DFT results

At the r2SCAN level, LaHf2Ir2 [I4/mmm] shows an absolute value of eQV_zz/h at the hafnium nucleus of 1752 MHz, a highest NQR transition frequency for Hf of 375 MHz, a zz component of the Ir electric-field-gradient tensor in its principal axis system of -20.0 ×10²¹ V/m², an asymmetry parameter of the electric field gradient at Ir of 0.00, an absolute value of eQV_zz/h at the iridium nucleus of 394 MHz and a highest NQR transition frequency for Ir of 197 MHz.
According to r2SCAN, Pd2AuZn4 [I4/mmm] has an absolute value of eQV_zz/h at the gold nucleus of 211 MHz and a highest NQR transition frequency for Au of 106 MHz.
According to r2SCAN, La2Cu4AuSi3 [P-4m2] has an absolute value of eQV_zz/h at the gold nucleus of 346 MHz and a highest NQR transition frequency for Au of 173 MHz.
According to r2SCAN, BaAu2Zn [R-3m] has an absolute value of eQV_zz/h at the gold nucleus of 305 MHz and a highest NQR transition frequency for Au of 153 MHz.
At the r2SCAN level, Sr2PdPt4Si3 [P-4m2] shows an absolute value of eQV_zz/h at the palladium nucleus of 5.12 MHz and a highest NQR transition frequency for Pd of 1.54 MHz.
At the r2SCAN level, BaCa2Zn [P4mm] shows an absolute value of eQV_zz/h at the zinc nucleus of 0.710 MHz and a highest NQR transition frequency for Zn of 0.213 MHz.
At the r²SCAN+rVV10 level, Rb2Hg2PdBr2Cl6 [C2/m] shows an absolute value of eQV_zz/h at the mercury nucleus of 455 MHz and a highest NQR transition frequency for Hg of 230 MHz.
According to r2SCAN, LaNbGe [I4/mmm] has an absolute value of eQV_zz/h at the niobium nucleus of 28.0 MHz and a highest NQR transition frequency for Nb of 4.39 MHz.
According to r2SCAN, Zr4IrGa [P4/mcc] has an absolute value of eQV_zz/h at the iridium nucleus of 525 MHz and a highest NQR transition frequency for Ir of 263 MHz.
At the r2SCAN level, Ba3Sr3AgZn2 [P-62m] shows an absolute value of eQV_zz/h at the strontium nucleus of 13.6 MHz, a highest NQR transition frequency for Sr of 2.22 MHz, a zz component of the Ag electric-field-gradient tensor in its principal axis system of -3.50 ×10²¹ V/m², an asymmetry parameter of the electric field gradient at Ag of 0.02, a zz component of the Zn electric-field-gradient tensor in its principal axis system of -1.85 ×10²¹ V/m² and an asymmetry parameter of the electric field gradient at Zn of 0.04.
According to r²SCAN+rVV10, BaRhIrSb2 [I-4m2] has an absolute value of eQV_zz/h at the iridium nucleus of 38.8 MHz and a highest NQR transition frequency for Ir of 19.4 MHz.
According to r²SCAN+rVV10, CsAuI2Br2 [P2_1/c] has an absolute value of eQV_zz/h at the gold nucleus of 102 MHz and a highest NQR transition frequency for Au of 52.0 MHz.
At the r2SCAN level, Sc3IrGa3Si2 [P-62m] shows an absolute value of eQV_zz/h at the iridium nucleus of 115 MHz and a highest NQR transition frequency for Ir of 57.4 MHz.
According to r2SCAN, LaAu2ZnGa2 [P-3m1] has an absolute value of eQV_zz/h at the gold nucleus of 95.4 MHz and a highest NQR transition frequency for Au of 47.7 MHz.
According to r²SCAN+rVV10, Na3AuTe2 [R-3c] has an absolute value of eQV_zz/h at the gold nucleus of 669 MHz and a highest NQR transition frequency for Au of 335 MHz.
At the r2SCAN level, NbRu2Ir [P4/mmm] shows an absolute value of eQV_zz/h at the ruthenium nucleus of 12.5 MHz, a highest NQR transition frequency for Ru of 3.33 MHz, a zz component of the Ir electric-field-gradient tensor in its principal axis system of -4.01 ×10²¹ V/m², an asymmetry parameter of the electric field gradient at Ir of 0.00, an absolute value of eQV_zz/h at the iridium nucleus of 79.1 MHz and a highest NQR transition frequency for Ir of 39.6 MHz.
According to r2SCAN, PaRu2Au [P4/mmm] has an absolute value of eQV_zz/h at the gold nucleus of 130 MHz and a highest NQR transition frequency for Au of 65.0 MHz.
At the r2SCAN level, Cu3Au3Ga2 [R32] shows an absolute value of eQV_zz/h at the gold nucleus of 257 MHz and a highest NQR transition frequency for Au of 130 MHz.
At the r2SCAN level, MgIrIn [Fddd] shows an absolute value of eQV_zz/h at the iridium nucleus of 645 MHz and a highest NQR transition frequency for Ir of 330 MHz.
At the r2SCAN level, BaIrCuAl5 [Imm2] shows an absolute value of eQV_zz/h at the iridium nucleus of 79.3 MHz and a highest NQR transition frequency for Ir of 41.0 MHz.
According to r2SCAN, Ti2Mn2Ir2GeSi [P-4m2] has an absolute value of eQV_zz/h at the iridium nucleus of 56.9 MHz and a highest NQR transition frequency for Ir of 31.0 MHz.
According to r2SCAN, Zr3Mn2Au [P4/mmm] has an absolute value of eQV_zz/h at the gold nucleus of 307 MHz and a highest NQR transition frequency for Au of 154 MHz.
According to r2SCAN, BaMg3Au [P2_1/m] has an absolute value of eQV_zz/h at the gold nucleus of 285 MHz and a highest NQR transition frequency for Au of 162 MHz.
At the r2SCAN level, Ca5Ga2As [I4/mcm] shows an absolute value of eQV_zz/h at the arsenic nucleus of 6.37 MHz and a highest NQR transition frequency for As of 3.61 MHz.
At the r2SCAN level, BaIr4In6 [I-42m] shows an absolute value of eQV_zz/h at the iridium nucleus of 383 MHz and a highest NQR transition frequency for Ir of 196 MHz.
According to r2SCAN, Gd2HgPb3 [Cmmm] has an absolute value of eQV_zz/h at the mercury nucleus of 116 MHz and a highest NQR transition frequency for Hg of 63.7 MHz.
At the r2SCAN level, Ca2LaIr2 [Immm] shows an absolute value of eQV_zz/h at the lanthanum nucleus of 33.6 MHz, a highest NQR transition frequency for La of 6.89 MHz, a zz component of the Ir electric-field-gradient tensor in its principal axis system of 19.3 ×10²¹ V/m², an asymmetry parameter of the electric field gradient at Ir of 0.49, an absolute value of eQV_zz/h at the iridium nucleus of 381 MHz and a highest NQR transition frequency for Ir of 198 MHz.
At the r2SCAN level, ordered Mg0.5Zn0.5Au [P4/mmm] shows an absolute value of eQV_zz/h at the gold nucleus of 40.7 MHz and a highest NQR transition frequency for Au of 20.4 MHz.
According to r2SCAN, ordered MnCoIrGa0.5Al0.5 [P-4m2] has an absolute value of eQV_zz/h at the iridium nucleus of 83.8 MHz and a highest NQR transition frequency for Ir of 42.0 MHz.
According to r2SCAN, BaOsF6 [R-3] has an absolute value of eQV_zz/h at the osmium nucleus of 1090 MHz and a highest NQR transition frequency for Os of 545 MHz.
According to r2SCAN, La6IrAu2 [P2_1/c] has an absolute value of eQV_zz/h at the gold nucleus of 188 MHz and a highest NQR transition frequency for Au of 105 MHz.
At the r2SCAN level, BaAg2AuIn [Imm2] shows an absolute value of eQV_zz/h at the gold nucleus of 222 MHz and a highest NQR transition frequency for Au of 120 MHz.